crystal, space group, system, functional, remark, result
Cu3Au2Pt2, P-1, -, LDA, -, density of states within about 0.2 eV of the Fermi level 0.401 states/eV per atom
CuHf2Ge2, C2/m, -, LDA, -, density of states within about 0.2 eV of the Fermi level 0.424 states/eV per atom
TaCs2F2Br4(110), C2/m, thickness t = 12.2 Å, r2SCAN+rVV10+SOC, -, density of states within about 0.2 eV of the Fermi level 0.535 states/eV per atom
AuPd2Ba, R-3m, -, optB88-vdW, -, density of states within about 0.2 eV of the Fermi level 0.389 states/eV per atom; mean Fermi velocity 7.434 10⁵ m/s
AlGaMn4(100), Cmmm, thickness t = 5.8 Å, GGA-PBEsol, doubtful, density of states within about 0.2 eV of the Fermi level 0.789 states/eV per atom; spin polarisation near the Fermi level 2.01 %; largest spin moment on one atom 1.480 μB
FeCuSr2O3S(100), P4/nmm, thickness t = 7.7 Å, GGA-PBEsol, -, density of states within about 0.2 eV of the Fermi level 0.235 states/eV per atom; spin polarisation near the Fermi level -57.38 %; largest spin moment on one atom 3.453 μB
RhNiAl2, Fm-3m, "(110) surface, 8.3 Å film", GGA-PBEsol, -, density of states within about 0.2 eV of the Fermi level 0.431 states/eV per atom
Ni4CuSn, C2/m, "(110) surface, 13.0 Å film", r²SCAN, -, density of states within about 0.2 eV of the Fermi level 1.055 states/eV per atom
FeCoPd2, I4/mmm, -, TASK, -, density of states within about 0.2 eV of the Fermi level 0.587 states/eV per atom; mean Fermi velocity 4.340 10⁵ m/s; spin polarisation near the Fermi level -61.41 %; largest spin moment on one atom 3.380 μB
GaCa2Si, Amm2, -, HSE06, -, density of states within about 0.2 eV of the Fermi level 0.213 states/eV per atom; mean Fermi velocity 6.015 10⁵ m/s
ZnRhSr2(11-20), R3m, thickness t = 8.6 Å, r²SCAN, doubtful, density of states within about 0.2 eV of the Fermi level 0.575 states/eV per atom
Al3CuNb2(10-10), P63/mmc, thickness t = 8.8 Å, HSE06, -, density of states within about 0.2 eV of the Fermi level 0.441 states/eV per atom